Ca2Ga3Zn (space group Cm) by DFT-r2SCAN -> ⟨dNN⟩ (Zn site, 10-fold coordination) 2.972 Å